Calculated properties

O vacancy in a-InGaZnO4 (quench rate 270 K/ps), 168-atom cell, configuration 3; HISS + transition-state theory with r2SCAN prefactors (remark: a learned potential made the glass; not checked against measurements; corrected for the glass's own relaxation); log10 of the diffusion pre-exponential factor D_0 in cm²/s, charge state +2, 100 to 400 °C: -0.9
CdPt2Ca2 [No. 71]; PBEsol + Boltzmann transport (remark: the same calculation in r2SCAN missed its lab check); ρ_a(673 K), phonon-limited: 19.8 micro-ohm cm; electrical resistivity due to phonon scattering at 673 K, current along b: 24.4 micro-ohm cm; electron-phonon resistivity at 673 K along [001]: 31.0 micro-ohm cm; orientationally averaged phonon-limited resistivity at 673 K: 24.3 micro-ohm cm
rhombohedral barium metatitanate [No. 160], Fe interstitial (Fe_i); DD-RSH-CAM (remark: this charge state isn't settled); minimum Fe–O interatomic distance in charge state +4: 1.78 Å; minimum Fe–O interatomic distance in charge state +3: 1.81 Å; minimum Fe–O interatomic distance in charge state +2: 1.95 Å; minimum Fe–O interatomic distance in charge state -2: 1.94 Å
α-aluminum(III) oxide [No. 167], Ga-vacancy pair (Ga_Al–V_O), spin state with total moment 1 μB for defect charge +1 and 0 μB for defect charge 0; HISS (remark: one charge is never the lowest (negative U); such values missed their lab check); vertical emission energy for radiative electron capture at charge state +1: 3.56 eV; vertical absorption energy for exciting an electron from the defect at charge 0 to the conduction band: 7.48 eV; vertical transition energy for radiative hole capture, initial charge state 0: 1.97 eV; vertical optical ionization energy, hole to the valence band, initial charge state +1: 5.88 eV
HfO2 (polar orthorhombic Pca2₁) doped with Er on 6.25% of the cation sublattice and charge-balanced by vacancies on 1.56% of O sites, -2% biaxial strain relative to the polar phase's (111) plane, lowest-energy orientation for this phase, one Hf30Er2O63 SQS cell; r2SCAN+rVV10 (remark: not checked against measurements); shortest lattice parameter of the pseudocubic cell: 5.008 Å; intermediate pseudocubic lattice parameter: 5.039 Å; largest of the three pseudocubic cell lengths: 5.195 Å
diplatinum silicide (Pt2Si) [No. 139], freestanding 0.66-nm-thick (101)-oriented thin film, atomic layers: 6, termination: Pt on Si (both faces), unrelaxed first interlayer spacing: 0.82 Å, temperature: 300 K, current direction: [1-1-1]; PBEsol on rescaled r2SCAN geometries (remark: not checked against measurements); ballistic conductance per unit width at E − E_F = -0.2 eV: 4.09 G₀/nm; ballistic conductance per unit width at E − E_F = -0.1 eV: 4.18 G₀/nm; ballistic conductance per unit width at E − E_F = +0.1 eV: 4.29 G₀/nm; ballistic conductance per unit width at E − E_F = +0.2 eV: 4.71 G₀/nm
ZnO (P63mc) with Y on 1.39% of the Zn sites (5.9×10²⁰ cm⁻³), periodic array of neutral dopants, at the undoped r2SCAN lattice, no spin-orbit coupling; TASK on r2SCAN geometries (remark: the same calculation in HSE06 missed its lab check); calculated energy gap change due to doping, between the band edges of host character: 0.005 eV
H elimination from adsorbed AlH2(acac), giving adsorbed AlH(acac) and H, on Co(0001), acac: acetylacetonate; harmonic transition-state theory on RPBE//rev-vdW-DF2; base-10 logarithm of the per-site reverse rate constant in s⁻¹ at 300 °C and unit coverages: -4.0; base-10 logarithm of the reactive sticking coefficient at 300 °C: -7.9
atomic F adsorbed on Al/Cu-terminated θ-CuAl2(101); rev-vdW-DF2; minimum bond length from adsorbed-species fluorine to surface aluminum: 1.70 Å
rock-salt magnesium monoxide, B-Na pair (B_Mg–Na_Mg), charge +1, spin 1/2, about C1 symmetry, nucleus: Na with 6 O at 2.20 to 2.28 Å, part of the defect, 2.27 Å from the atom with the most spin; HSE06; ²³Na quadrupolar coupling constant C_Q: -2.90 MHz; EFG asymmetry parameter η: 0.24; Voronoi spin population of the atom: 0.003 electrons; site-projected net spin of p character (PAW sphere): 0.001 electrons
gas-phase dissociation Cr(CO)5(CNMe) → Cr(CO)5 + CNMe, CNMe: methyl isocyanide; B2GP-PLYP-D3(BJ)//ωB97X-D3(BJ) (remark: not checked against measurements); ΔE_diss(0 K): 2.29 eV
ScAl2 [No. 227], freestanding 0.36-nm-thick (110)-oriented thin film, 3 atomic layers, symmetric Al termination; r²SCAN (remark: magnetic here, unlike the bulk, perhaps spuriously); optimized spacing between layers 1 and 2, counted from the top surface: 1.291 Å; optimized spacing between layers 2 and 3, counted from the top surface: 1.291 Å
AlSc [No. 221], vacancy-mediated migration of Cd, Sc-site species + V_Sc pair, chemical-potential range cut off by elemental precipitation or spontaneous vacancies, stability against other compounds not imposed; PBEsol on r2SCAN geometries (remark: the same calculation in r2SCAN missed its lab check; the whole cell distorts, so it may depend on the cell's size; an upper bound; diffusion in real samples may be far faster); E_a for diffusion, equilibrium c_v, Sc-rich: 2.76 eV; E_a for diffusion, equilibrium c_v, Al-rich: 1.83 eV
polar orthorhombic (Pca21) ZrO2 with Lu on 6.25% of the cation sites and compensating vacancies on 1.56% of the O sites, (001) film at -2% biaxial strain, one quasi-random Zr30Lu2O63 cell, uniform polarization reversal through the tetragonal structure; r2SCAN+rVV10; average anion displacement relative to the cations: 0.564 Å; effective charge of an anion over its travel: -2.05 e
amorphous gallium zinc oxide with an atomic Ga:Zn ratio of 2:1, O atom (bonded to 2 Ga and 1 Zn; 3.09 Å from the defect) at an O vacancy (charge +2; the missing O was bonded to 2 Ga and 1 Zn; nearest metals Ga at 2.3 Å, Zn at 2.3 Å, Ga at 2.4 Å, Ga at 3.1 Å and Ga at 3.4 Å); r²SCAN (remark: such values missed their lab check; a learned potential made the glass); ¹⁷O quadrupole coupling constant (C_Q): -5.56 MHz; EFG asymmetry parameter η: 0.86
vapor-phase conversion of MoO2Cl2 and GeH4 into MoH(O)2Cl and GeH3Cl by exchange of ligands; CCSD(T)//ωB97X-D3(BJ) (remark: not checked against measurements; its basis overbinds saddles with such heavy atoms, so the barrier is probably too low); activation enthalpy at 298 K relative to the separated reactants on the singlet surface: 119.2 kJ/mol
fully H-terminated diamond (111), i.e. one H atop each top-layer C, ordered monolayer of the alkene C6H12 (C-H* + R-CH=CH2 → C-CH2CH2R*, R = butyl); r2SCAN+rVV10 on rev-vdW-DF2 geometries (remark: this kind of calculation missed its lab check); packing density with the lowest energy per molecule among 3.65, 4.56 and 5.21: 4.56 molecules/nm²
an N vacancy with added O near the interface of SiO2 on GaN(1-100), 0.5 Å into the GaN from interface 1; r²SCAN (remark: one site in one model; includes a wider rearrangement of the stack; not checked against measurements); energy gain on capture of a free O atom (positive if bound) without change of the charge state +1: 7.62 eV; binding energy relative to an isolated O atom with the Fermi level at midgap of GaN (positive = bound): 7.62 eV
NH2 adsorbed on bare tetragonal W2N(001), of the β-Mo2N type, coverage 0.68 per nm², intact; r2SCAN+rVV10 (remark: the surface is metastable, as it has a lower form); deformation energy of the substrate: 0.31 eV; distortion energy of the adsorbate, E_dist,ads: 0.03 eV; interaction energy between the deformed adsorbate and the deformed surface: -4.22 eV; adsorption energy contribution from nonlocal vdW correlation: -0.18 eV; change in zero-point vibrational energy on adsorption: 0.21 eV; top harmonic vibrational wavenumber of the adsorbate: 3541 cm⁻¹
a-Al2O3/a-SiO2 stack, Al atom (bonded to 3 O at 1.78 to 1.86 Å and 1 Al at 2.67 Å; 1.6 Å from the defect's centre; 4.0 Å into the amorphous Al2O3 from the interface) at an O vacancy (charge -2; 5.2 Å into the amorphous Al2O3 from the interface) in a stack; HSE06 ΔSCF (remark: atoms' shifts narrowly missed their lab check; one small model of the interface; the frozen core made Al's shifts 12% off in test molecules); ΔE_B(Al 2p) referenced to the average line position inside the a-Al2O3 layer without the defect: -2.11 eV
amorphous indium gallium oxide with an atomic In:Ga ratio of 2:1, O atom (bonded to 1 In and 2 Ga; 2.96 Å from the defect) at an O vacancy (charge 0; the missing O was bonded to 1 In and 2 Ga; nearest metals Ga at 1.7 Å, Ga at 2.0 Å, In at 2.4 Å, In at 2.9 Å and Ga at 3.7 Å); HSE06 on r2SCAN geometries (remark: such values missed their lab check; a learned potential made the glass; it may ionize in a larger cell); ¹⁷O quadrupole coupling constant (C_Q): 5.92 MHz
wurtzite gallium mononitride, B-N pair (B_Ga–N_i), charge -1, Cs symmetry, local vibrational mode: the 9th highest of 10, in a phonon gap; r²SCAN (remark: its lab check passed, but had no case like this); ν_harm: 417 cm⁻¹; harmonic local-mode frequency with boron-10 substituted for the defect's boron-11 atom: 418 cm⁻¹; harmonic wavenumber after ¹⁴N → ¹⁵N isotopic substitution at the defect N atom: 417 cm⁻¹; harmonic frequency ω with nitrogen-15 substituted for one nitrogen-14 atom at a distance of 1.65 Å from the defect's boron: 411 cm⁻¹
amorphous indium zinc oxide with an atomic In:Zn ratio of 2:1, O atom (bonded to 3 In and 1 Zn at 2.04 to 2.27 Å), quenched structure 8, no defects; HSE06 on r2SCAN geometries (remark: such values missed their lab check; a learned potential made the glass); ¹⁷O quadrupole coupling constant (C_Q): 2.42 MHz
amorphous gallium zinc oxide with an atomic Ga:Zn ratio of 5:1, Ga atom (neighbours O at 1.82, 1.87, 1.94, 1.95 and 2.05 Å; nearest metal Ga at 2.85 Å; 3.02 Å from the defect) at an O vacancy (charge +2; the missing O was bonded to 3 Ga; nearest metals Ga at 2.6 Å, Ga at 2.7 Å, Ga at 2.8 Å, Ga at 3.0 Å and Ga at 3.4 Å); r²SCAN (remark: not checked against measurements; a learned potential made the glass; without the cell's charged background, about 0.2 eV higher per unit of positive charge; with the core hole its sign may differ); Ga 1s binding energy shift in the initial-state approximation, relative to the Ga mean in the pristine film: -0.18 eV; initial-state chemical shift of the Ga 1s XPS binding energy from the same atom's defect-free value: -0.41 eV